Compound & Space group & Method & Remark & Result & experiment \\
\hline
GaInS & #129 & r2SCAN+rVV10 & - & calculated density 5.54 g/cc; formation energy ΔEcp relative to the most competing phases 178 meV per atom; atomization energy per atom 3.26 eV atom⁻¹; total DOS at the Fermi energy 0.13 per eV per atom & - \\
CsSmSe2 & R-3m & r2SCAN+rVV10 & - & modulus of elasticity in shear 23 GPa; modulus of elasticity in tension 58 GPa & - \\
WO (tungsten monoxide) & #164 & r2SCAN & - & formation energy per atom -1.4 eV atom⁻¹ & - \\
TiMo4Ga2 & Pm & r2SCAN & - & total magnetic moment per atom 0.0 μ_B/atom & - \\
AlGaN₂ & #156 & r2SCAN & - & formation energy per atom -1.1 eV atom⁻¹ & - \\
AlMn₂O₂F₃ & #8 & r2SCAN+U & - & V/N 12 Å^3/atom & - \\
Hf₃YN₅ & #8 & r2SCAN & - & calculated density 8.83 g/cc; formation energy ΔEcp relative to the most competing phases 63 meV per atom; atomization energy per atom 7.09 eV atom⁻¹ & - \\
Mn₂O₃ (manganese(III) oxide) & #205 & r2SCAN+U & - & formation energy per atom -2.0 eV atom⁻¹ & Mn2O3 (phase not stated): formation enthalpy = -959 kJ/mol (298 K) \\
MoZrO₅ & #14 & r2SCAN+rVV10 & - & formation energy per atom -2.8 eV atom⁻¹ & - \\
Rb₅CsTe₃ & #62 & HSEsol & - & computed lowest direct bandgap 2.39 eV; calculated density 3.71 g/cc & - \\
Zn₂Co₃Mg & #123 & r2SCAN & the magnetic order is undecided & maximum magnetic moment on an individual atom 2.20 Bohr magnetons; magnetisation μ0M 0.00 T; unsigned degree of spin polarisation at EF 0.00 %; energy gain of the FM state over the most stable alternative spin configuration -1 meV per magnetic atom & - \\
RuTc₅Sb & #11 & r2SCAN & - & formation energy per atom 0.0 eV atom⁻¹ & - \\